Simulation summary

DFT (r2SCAN) run on Ga2Al3As5 (space group Cm), In substituting for Ga (site 2 of 2), 1 in 6 finished: theoretical largest spacing between adjacent energy levels near the Fermi level = 1.438 eV, theoretical energy gap between occupied and unoccupied states = 1.438 eV
MACE-MPA-0 (machine-learned potential) run on ScAlNb2O8 (space group C222) finished: bulk modulus = 148 GPa
DFT (r2SCAN) run on barium ditelluride (space group I4/mcm), Cs_Ba center, 12.5% Cs substitution finished: theoretical largest spacing between adjacent energy levels near the Fermi level = 0.831 eV, theoretical energy gap between occupied and unoccupied states = 0.000 eV
DFT-PBEsol run on ordered Mg0.125Cd0.375Zn0.5O (space group P3m1), Vac_Cd[0] center, 32-atom supercell, referenced to the pure elements finished: defect formation enthalpy ΔHf = 4.70 eV
SevenNet-0 (machine-learned potential) run on ordered Mg0.25Zn0.75O (space group Amm2) finished: formation energy from the elements = -1.75 eV per atom
DFT-PBE run on GaAl2B2N5 (space group R3m), Si_B center (site 2 of 2), 25% Si substitution (remark: doubtful) finished: net magnetic moment of the simulation cell (spin only) = 0.312 μB, largest on-site spin moment = 0.088 μB
DFT-PBEsol run on ordered Bi2Te1.5S1.5, nanosheet finished: EA = 5.11 eV
DFT-PBEsol run on Si3CGe2 (space group P3m1), C_Si[0] center (next to 1 C), simulation box of 24 atoms finished: density of states within about 0.4 eV of the Fermi energy = 0.145 states/eV per atom
DFT-PBE run on ZrGe3Si2N8 (space group Imm2), Ga_Ge center (6-fold site), substituted fraction x = 1/6 finished: lattice parameter a = 5.850 Å, unit-cell parameter b = 5.934 Å, lattice parameter c = 8.337 Å, mean distance between the dopant and its 6 nearest neighbours = 2.072 Å, change in cell volume per atom = 0.497 %
DFT-PBEsol run on Hf4CN3 (space group Cmmm), O_N center (site 1 of 2), substituted fraction x = 1/12 finished: lattice parameter a = 6.394 Å, unit-cell parameter b = 9.047 Å, lattice parameter c = 3.198 Å, mean distance between the dopant and its 6 nearest neighbours = 2.328 Å, change in cell volume per atom = 0.119 %
DFT-PBEsol run on manganese sulfide (space group I4/mmm) finished: theoretical density = 4.771 g/cm^3, mean NN distance = 2.472 Å, mean separation ⟨d⟩ between manganese and its 6 closest neighbors = 2.474 Å; vs measured: MnS (Fm-3m): density 3990 kg/m³ (298 K)
DFT (r2SCAN) run on W2MoO9 (space group P-3m1) (remark: doubtful: it includes the strain energy of another functional's geometry) finished: formation energy from the elements = -2.18 eV per atom
RPBE run on Ti3GeAs4O2 (space group P1) (remark: doubtful: it includes the strain energy of another functional's geometry) finished: alloy formation enthalpy from the Cmc21 parent compounds Ge2As2O and Ti2As2O = 88.28 meV atom⁻¹
DFT-PBEsol run on Al6PSb4As (space group Pm) finished: cell volume per atom = 26.6 A^3/atom
DFT-PBEsol run on D03 trimanganese silicide(1 1 0) surface, t_film = 5.9 Å (remark: doubtful) finished: work function Φ = 4.93 eV
DFT (r2SCAN) run on Be2GaTi3 (space group P-3m1), (10-10) surface, 7.3 Å film finished: work function Φ = 3.82 eV
PBE+D3(BJ) run on MgSn3O4 (space group Amm2), nanosheet, 1L nanosheet finished: cleavage energy Ecl = 0.48 J m-2
PBE+D3(BJ) run on CsGaS2-mC16 (space group C2/c), (100) surface, 10.7 Å film (remark: doubtful: it includes the strain energy of another functional's geometry) finished: specific surface energy = 0.29 J m-2
DFT (r2SCAN) run on TiSn3O8 (space group P3m1) finished: conduction-band effective mass = 0.54 m0
DFT-PBEsol run on ordered Ta0.5Nb0.5Cr2 (space group P6_3mc) finished: theoretical density = 9.880 g/cm^3, mean NN distance = 2.538 Å, lattice parameter a = 4.842 Å, lattice parameter c = 7.978 Å, mean separation ⟨d⟩ between tantalum and its 16 closest neighbors = 2.877 Å, mean separation ⟨d⟩ between niobium and its 16 closest neighbors = 2.877 Å
DFT (r2SCAN) run on ScAuSi (space group P-6m2), Ti substituting for Sc (site 1 of 2), 25% Ti finished: density of states within about 0.4 eV of the Fermi energy = 0.304 states/eV per atom
DFT-PBEsol run on Zr3S4Se2, Vac_Se[0] center in a sheet, simulation box of 27 atoms finished: thickness between the outermost atoms = 3.346 Å, mean radial shift ⟨Δr⟩ of the defect's first neighbours (negative if inward) = 0.318 Å, maximum change in position of a host atom = 0.326 Å
vdW-DF2 run on monoclinic gallium oxide(1 0 0) surface, t_film = 17.9 Å finished: IP = 7.40 eV
PET-OMat-S (machine-learned potential) run on Be2YNbSi2 (space group P-3m1) finished: lowest optical phonon frequency at Γ (imaginary shown as negative) = 169.5 cm⁻¹